Calculated properties

Fe2GaO2(BO3) (Pbam); r2SCAN+U; number of 3d electrons per iron atom in filled states 6.2; occupied Fe 3d band center relative to the valence band maximum -3.76 eV; number of 4s electrons per gallium atom in filled states 0.5; occupied Ga 4s band center relative to the valence band maximum -8.02 eV; number of 4p electrons per gallium atom in filled states 0.8; occupied Ga 4p band center relative to the valence band maximum -6.20 eV
AlMnTe$_{4}$ (P2/m); r2SCAN+rVV10; mean atomic volume 26.8 Å³ per atom
TiThBa$_{2}$S$_{6}$ (C2/m); r2SCAN+rVV10; shortest Ti–S bond length 2.43 angstrom; shortest Th–S bond length 2.72 angstrom; shortest Ba–S bond length 3.15 angstrom
Sr2MgIr3As4 (P-4m2); DFT (r2SCAN); wavelength of the dip in reflectivity 400 nm; reflectance at the dip 27 %